Calculated properties

compound; functional; magnetic moment [μ_B/atom]
B2 HfIr; DFT-PBE; 0.00